Task: estimate the PBEsol on HSE06 geometries result for Be on B's site next to a vacancy of N in BN (F-43m) (charge +1, spin 1/2, about C3v symmetry, nucleus: B with 4 N at 1.55 to 1.57 Å, 2.57 Å from the atom with the most spin, mean of 3 alike, the higher in isotropic coupling's size of 2 such) (remark: the sign means little, as η is near 1).
Answer: C<sub>Q</sub>(¹¹B) 0.25 MHz